DFT results

With r²SCAN, we obtain for Hf3P4V4 [No. 71] an atomic volume of 14.7 Å³ per atom. With r²SCAN, we obtain for MgSn4V [No. 140] a formation energy per atom of -0.02 eV per atom. Calculations on ITaTe4 [No. 2] with r²SCAN+rVV10 yield a Te–Te nearest-neighbor distance of 2.81 angstrom, a shortest Ta–Te bond length of 2.85 angstrom and a shortest Te–I bond length of 3.16 angstrom. Calculations on Ag3CuMg4 [No. 123] with r²SCAN yield a shear modulus of 33.7 GPa, an E-modulus of 87.5 GPa, a Poisson coefficient of 0.30, a density of 5.80 g cm⁻³, a hydrostatic bulk modulus of 72.2 GPa and a universal anisotropy index A^U of 2.5. With r²SCAN+U, we obtain for CuCoCrO4 [P4122] a density of 5.86 g cm⁻³. With r²SCAN, we obtain for C4Ca3KO12 [No. 155] a theoretical energy gap of 0.00 eV. Calculations on PdAsSe [P21/c] with r²SCAN yield an electric field gradient Vzz at As of 15.1 ×10²¹ V/m², an As-site field-gradient asymmetry parameter of 0.22, a size of the As NMR quadrupolar coupling CQ of 114 MHz, an As NQR frequency ν_NQR (highest line) of 57.4 MHz, an electric field gradient Vzz at Se of 15.4 ×10²¹ V/m² and a Se-site field-gradient asymmetry parameter of 0.48. With r²SCAN, we obtain for Pt4SbSi3Sr2 [No. 115] a density of states at the Fermi level of 0.40 per eV per atom.